Formula	Space group	Case	Theory	Remark	Result
N diffusion along the coincidence interface of Mo(110) with N-terminated TiN(111)	-	14:13 supercell match, relative rotation 0.8°, with the strain (0.2% and -2.7%) applied to TiN	RPBE	the same calculation in r2SCAN missed its lab check; an idealized interface	energy of substitutional N above the most favourable N configuration there 0.77 eV; energy of the N interstitial relative to the lowest-energy N configuration there 0.00 eV
amorphous SiOCN with 11% H (modelled as Si40O40N18C10H14)	-	reaction Si-O + HBr → Si-Br + H-O of one molecule with one Si-O bond, at one 1.62 Å bond picked as typical, with the attacked Si bonded to 3 O and 1 N, and the leaving O to 2 Si at an angle of 120° to the bond, in the product	r2SCAN+rVV10	the glass is a bond-switching model; the attacked bond doesn't fully break	Si–O distance for the scissile bond (attacked to departing atom) 1.80 angstrom; Si(attacked)–Br(molecule) distance 2.46 angstrom; separation of the migrating hydrogen from the molecule-derived bromine 3.75 angstrom; O(leaving)–H(transferred) distance 0.99 angstrom
HfZrO₄	Pc	La-vacancy pair (LaZr–VO), O position, neighbour shell 1 Hf + 2 Zr averaging 2.11 Å, spin moment 1 μB at q = +2, 0 μB at q = +1	HSE06	the host also self-traps holes; such energies were too low in their lab check	vertical photoionisation energy for hole release from charge state +2 1.92 eV
GaAs	F-43m	ordered alloy with Sn substituting for 1 of 8 Ga atoms, neutral Ga₇SnAs₈ supercell, space group F-43m, uniaxial tension along [111], all other stress components relaxed	PBEsol	-	Cauchy stress at 15% tensile strain 10.7 GPa; Cauchy stress at 17.5% tensile strain 11.0 GPa; Cauchy stress at 18.8% tensile strain 10.9 GPa; Cauchy stress at 20% tensile strain 10.5 GPa
H₃O⁺-assisted cleavage of the Hf–O bond by HF in water for the Hf(OH)₃-OHf(OH)₃ cluster model of HfO₂	-	1 M pre-complexed etchant, +3 explicit H2O, new metal-ligand bond forms first	LC-ωPBE-D3(BJ)/SMD//B3LYP-D4	this method missed its lab check; the metal has fewer neighbors than in many solids, so may react far more easily than its film; the metal may hold too few waters; ωB97M-V's barriers on metals are below measured ones; forms with a further bridge, which can be much lower, were left out	free energy of activation ΔG_act (25 °C, max. rise from reactants or any prior minimum) 55.2 kJ mol⁻¹; common logarithm of the transition-state theory (TST) rate per bond per second with 1 molar pre-associated etchant at 25 °C 3.1
non-crystalline Ga-Zn oxide of metal composition Ga:Zn = 2:1	-	O atom (bonded to 3 Ga; 3.29 Å from the defect) at an O vacancy (charge 0; the missing O was bonded to 2 Ga and 1 Zn; nearest metals Ga at 1.4 Å, Zn at 1.7 Å, Ga at 1.8 Å, Zn at 3.3 Å and Ga at 3.5 Å)	HSE06 on r2SCAN geometries	such values missed their lab check; a learned potential made the glass	¹⁷O C_Q 5.25 MHz
Hf(N(CH₃)₂)2(NH₃)* → Hf(N(CH₃)₂)2* + NH₃* over Hf/N-terminated HfN(100)	-	-	harmonic transition-state theory on optB88-vdW//rev-vdW-DF2	the same calculation in rev-vdW-DF2 missed its lab check on barriers; only an estimate, as no saddle converged	log10(k_f/s⁻¹) at 200 °C 3.8; log10(k_f/s⁻¹) at 300 °C 5.5; log10(k_f/s⁻¹) at 400 °C 6.6; common logarithm of the rate constant of the back reaction in s⁻¹ per site, at 300 °C and unit coverages 4.8
4H-SiC	P63mc	As on Si's site next to Sc on Si's site, 4H polytype, charge +1, spin 1/2, on the hexagonal site of Si and the quasi-cubic site of Si, about Cs symmetry, nucleus: C with 3 Si at 1.86 to 1.88 Å and 1 Sc at 2.16 Å, with the most spin	DD-PBE0 on HSE06 geometries	-	isotropic ¹³C hyperfine coupling constant 54.0 MHz; ¹³C anisotropic hyperfine parameter b (A∥ = a + 2b) 50.2 MHz; N↑ − N↓ in the atom's Voronoi cell 0.525 electrons